First-principles data

Crystal  Space group  Case  Method  Remark  Surface energy γ [J/m^2]
Co1 Nb4 Si1(100)  P4/mcc, tetragonal  treated as non-magnetic  DFT (PBEsol)  -  2.89
LiInGeO4  Pnma  (010) surface  r2SCAN meta-GGA  -  1.02
Ga7 Na1 Sr2(110)  C222, orthorhombic  -  r2SCAN meta-GGA  -  0.61
Sc2PS  R-3m  (10-14) surface  r2SCAN meta-GGA  -  0.75
DyPt2In  P63/mmc  (20-23) surface  DFT (PBEsol)  -  1.42
Mg2HgSe3  Cc  (33-1) surface  r2SCAN meta-GGA  -  0.41
Sc5Ge3N  P63/mcm  (11-22) surface  r2SCAN meta-GGA  -  1.35
Pd1 Zn1 Zr1(0001)  P6_3/mmc, hexagonal  -  r2SCAN meta-GGA  -  1.55
N1 Ti3 Zn3(100)  Fd-3m, cubic  -  r2SCAN+rVV10  -  2.41
Cu2CdIn2Se5  Cm  (20-1) surface  r2SCAN meta-GGA  -  0.47
Dy1 O1 Si1(01-12)  R-3m, rhombohedral  -  r2SCAN meta-GGA  -  1.17
B1 Pd2(010)  Pnnm, orthorhombic  -  DFT (PBEsol)  -  1.86
Ho1 Pd3 S4(111)  Pm-3n, cubic  -  r2SCAN meta-GGA  -  0.83
Cd2Ge2AsP3  C2  (310) surface  r2SCAN meta-GGA  may be polar  0.77
L12 HoAl3(210)  -  -  r2SCAN meta-GGA  -  1.28
PbMg16Cd7Te8Se16  Pm  (12-1) surface  r2SCAN meta-GGA  -  0.37
Ag1 Ca2 Sn2(10-1)  C2/m, monoclinic  -  r2SCAN meta-GGA  -  0.76
GaMoO4  C2/m  (100) surface  r2SCAN+U+rVV10  -  1.51
Al12 Mg1 O24 Se2 Sr7(01-12)  R3m, rhombohedral  -  r2SCAN meta-GGA  may be polar  1.32
Au2 Ga1 Mg1(11-20)  P6_3/mmc, hexagonal  -  r2SCAN meta-GGA  -  1.00
Al1 Ga3 Zr3(131)  Cmcm, orthorhombic  -  r2SCAN meta-GGA  -  1.55
Sb4As2Se3  C2/m  (20-3) surface  r2SCAN+rVV10  -  0.29
Ti5Ta2Nb5  C2/m  (001) surface  r2SCAN meta-GGA  -  1.98
Al4 Ca1 O8 Pb1(011)  Imm2, orthorhombic  -  r2SCAN meta-GGA  -  1.39
Zn15MoO16  Cm  (22-1) surface  r2SCAN meta-GGA  perhaps lowered by a distortion  0.95
Ga1 Sb3 Sn1 Zn1(011)  Imm2, orthorhombic  -  r2SCAN+rVV10  -  0.66
Cd8 Cu15 S16 Sn8 Te16 Ti1(01-1)  P1, triclinic  -  r2SCAN+rVV10  -  0.50
La3Te4  I-43d  (100) surface  r2SCAN meta-GGA  -  0.51
InGe6Se8  R-3  (0001) surface  r2SCAN+rVV10  -  0.18
B1 La1 N1 Ni1(114)  P4/nmm, tetragonal  treated as non-magnetic  r2SCAN meta-GGA  -  1.23
Ba1 Cu2 Ga1(10-14)  R-3m, rhombohedral  -  r2SCAN+rVV10  -  0.95
YMnIr  Imma  (110) surface  r2SCAN meta-GGA  -  1.71